{"compound": "SnIn4Se8", "space_group": "R3m", "method": "r2SCAN+rVV10", "cell volume per atom [Å³/atom]": 27}
{"compound": "U2Tc", "space_group": "Cmmm", "method": "DFT (r2SCAN)", "cell volume per atom [Å³/atom]": 19}